DFT results

the deprotonation of aqueous [Au(NH3)(H2O)3]³⁺ to give [Au(NH3)(OH)(H2O)2]²⁺ and H⁺ was studied in LC-ωPBE-D3(BJ)/SMD//B3LYP-D4 with no outer waters and a literature proton hydration energy (remark: the same calculation in ωB97M-V/SMD missed its lab check; the method's mean absolute error on like measurements is 4.1 log units), where its pKa at 25 °C equals -14.0.

the deprotonation of C3H8NO2S⁺ to C3H7NO2S and H⁺ in aqueous solution (ligand, in any protonation state: L-cysteinate) was studied in ωB97M-V/SMD//B3LYP-D4 with 12 explicit outer waters (remark: the method's mean absolute error on like measurements is 1.1 log units), where its pKa at 25 °C equals 1.6 and its standard Gibbs energy of reaction at 25 °C equals 9.4 kJ/mol.

Within PBE0-D3(BJ)/SMD//B3LYP-D4 with no outer waters and a literature proton hydration energy, the reaction [RuO2(OH)(H2O)2]⁺(aq) ⇌ [RuO(OH)4](aq) + H⁺(aq) (remark: the same calculation in ωB97M-V/SMD missed its lab check; the method's mean absolute error on like measurements is 4.1 log units; a closed shell was kept, though an open one is lower) is found to have a pKa at 25 °C of -9.8.

the reaction [Ga(C3H2O4)(H2O)4]⁺(aq) ⇌ [Ga(C3H2O4)(OH)(H2O)3](aq) + H⁺(aq) (ligand, in any protonation state: malonate) was studied in LC-ωPBE-D3(BJ)/SMD//B3LYP-D4 with no outer waters and a literature proton hydration energy (remark: the same calculation in ωB97M-V/SMD missed its lab check; the method's mean absolute error on like measurements is 4.1 log units), where its pKa at 25 °C equals 2.0.